At the PBEsol on HSE06 geometries level, the Ga–N complex (Ga_Si–N_O) in α-quartz SiO2 (P3_221, No. 154) (charge -1, spin 1/2, about C1 symmetry, nucleus: O with 1 Si at 1.58 Å and 1 Ga at 1.81 Å, 2.98 Å from the atom with the most spin) shows a ¹⁷O Fermi contact term of -0.19 MHz, a ¹⁷O anisotropic HFCC A_aniso (A∥ = A_iso + 2A_aniso) of -2.12 MHz, a ¹⁷O quadrupole coupling constant of -4.28 MHz and a spin-up minus spin-down electron count in the atom's Voronoi cell of 0.011 electrons.

According to r2SCAN on HSE06 geometries, the O self-interstitial in HfO2 (Pca2_1, No. 29) (charge -1, spin 1/2, about C1 symmetry, nucleus: O with 3 Hf at 2.05 to 2.14 Å, 2.48 Å from the atom with the most spin) (remark: this charge is never the stable one; the electron may be partly the host's own; in a test radical the isotropic part was over 25% off the all-electron value) has a ¹⁷O Fermi contact term of -7.74 MHz and a ¹⁷O anisotropic HFCC A_aniso (A∥ = A_iso + 2A_aniso) of -6.23 MHz.